Computed values

Calculations on HfZr2TiO8 (space group I-42m) (+3% uniaxial strain along [100]) with r2SCAN yield a harmonic mean of the directional hole effective masses of 1.720 m_0, an energy relative to the unstrained structure of 10.14 meV atom⁻¹ and a stress along the uniaxial loading direction (positive for tension) of 10.04 GPa.

Calculations on MgZnHgTe3 (space group Imm2) with r2SCAN yield a harmonic mean of the directional hole effective masses of 0.245 m_0.